crystal & symmetry & case & theory & remark & result \\
\hline
SnNb3S6 & No. 193 & cell and coordinates from the r²SCAN meta-GGA & r2SCAN + SOC & - & ballistic conductance per area (across the (0001) plane) 0.0389 ×10¹⁵ S/m²; ballistic conductance per area (across the (10-10) plane) 0.249 ×10¹⁵ S/m²; ballistic conductance per area (across the (11-20) plane) 0.249 ×10¹⁵ S/m²; ballistic conductance per area (across the (10-11) plane) 0.236 ×10¹⁵ S/m² \\
substrate-free ultrathin HfO2 film (polar orthorhombic Pmn21 parent phase, (110) orientation, 5 cation layers) & - & indexed with a = 3.4 Å, b = 5.1 Å, c = 3.8 Å, coverage of 2 H2O per 47 Å² on each surface & PBEsol on r2SCAN+rVV10 geometries & not checked against measurements; sensitive to the arrangement of H & magnitude of the difference between its faces' vacuum levels 0.03 eV \\
CsCl-type RuAl(110) surface with a 0.25 ML homoepitaxial adlayer of randomly occupied lattice sites & - & mean over 2 configurations, 101 Å² surface unit cell & PBEsol + Boltzmann transport & the same calculation in r2SCAN missed its lab check on pure metals & diffuseness 1 - p of electron scattering (share of drift momentum lost, 0 if specular) 0.731; added resistivity times thickness per surface of a thick film (averaged over current directions) 7.94 μΩ cm nm; added resistivity times thickness per surface of a thick film (current along [001]) 4.52 μΩ cm nm; added resistivity times thickness per surface of a thick film (current along [1-10]) 11.37 μΩ cm nm \\
conversion of MoI4(g) + 6 SiH3Cl(g) into MoSi2(s) + SiI4(g) + 3 SiCl2(g) + 9 H2(g) & - & - & rev-vdW-DF2 & this method missed its lab check, putting depositions too far uphill & electronic reaction energy 0.40 eV; reaction free energy with each gas at 1 bar (200 °C) -3.07 eV; reaction free energy with each gas at 1 bar (300 °C) -3.70 eV; reaction free energy with each gas at 1 bar (400 °C) -4.34 eV \\